Computed values

| Crystal | Symmetry | System | Theory | Remark | Energy of formation [eV] |
|---|---|---|---|---|---|
| tin oxide (SnO₂) | Pnma, #62 | neutral interstitial hydrogen, 48-atom cell, O-rich | r²SCAN | - | -0.12 |
| Al₇As₃Sb₄ | R3m, #160 | neutral antimony-on-arsenic antisite (site 2 of 3), 42-atom cell, from the pure elements | r²SCAN | - | 0.60 |
| hafnium indium selenide (HfInSe₂) | R3m, #160 | neutral selenium vacancy (site 1 of 2), 28-atom cell, from the pure elements | PET-OMAD-S (machine-learned potential) | - | 3.51 |
| lanthanum hafnium oxide (La₂HfO₅) | C2/c, #15 | neutral hafnium self-interstitial, 48-atom cell, from the pure elements | r²SCAN | - | 4.21 |
| Mg2Cd4S3Se3 | P3m1 | neutral Se vacancy (next to 1 Cd and 3 Mg), 48-atom cell, from the pure elements | GGA-PBEsol | - | 3.28 |
| CuTa₄Te₄Se₄ | F4̄3m, #216 | neutral selenium vacancy, 52-atom cell, from the pure elements | r2SCAN+D3(BJ) | - | 3.82 |
| NbRh5Si | P4/mmm | neutral Si vacancy, 28-atom cell, from the pure elements | PET-OMat-S (machine-learned potential) | - | 4.02 |
| Ba₄Se₂IBr | P2/m, #10 | neutral interstitial hydrogen, 32-atom cell, from the pure elements | GGA-PBEsol | - | -0.41 |
| titanium tantalum niobium carbide (TiTa₂NbC₄) | P4/mmm, #123 | neutral carbon vacancy (next to 1 Nb, 4 Ta and 1 Ti), 32-atom cell, from the pure elements | r2SCAN+SOC | - | 1.02 |
| InTa₂Se₂S₂ | Cm, #8 | neutral selenium-on-indium antisite, 35-atom cell, from the pure elements | GGA-PBEsol | - | 0.67 |
| hafnium niobium nitride (HfNbN₂) | Pbcm, #57 | neutral nitrogen vacancy (next to 4 Hf and 2 Nb), 32-atom cell, from the pure elements | r²SCAN | doubtful | 3.37 |
| NiBa₂Te₄O₁₀Cl₂ | P1̄, #2 | neutral chlorine vacancy, 38-atom cell, from the pure elements | GGA-PBEsol | - | 2.49 |
| titanium bismuth selenide (TiBiSe₂) | P6̄m2, #187 | neutral titanium-on-bismuth antisite, 36-atom cell, from the pure elements | r²SCAN | doubtful | -0.72 |
| intermetallic SrMgAgZn | R3m, #160 | neutral magnesium-on-silver antisite, 32-atom cell, from the pure elements | MACE-MPA-0 (machine-learned potential) | - | 0.69 |
| SnGeSe₂ | Cm, #8 | neutral selenium self-interstitial, 48-atom cell, from the pure elements | GGA-PBEsol | - | 1.72 |
| niobium molybdenum germanide (Nb₆Mo₅Ge) | C2/m, #12 | neutral niobium vacancy (next to 1 Ge, 7 Mo and 6 Nb), 24-atom cell, from the pure elements | HSE | doubtful: it includes the strain energy of another functional's geometry | 4.90 |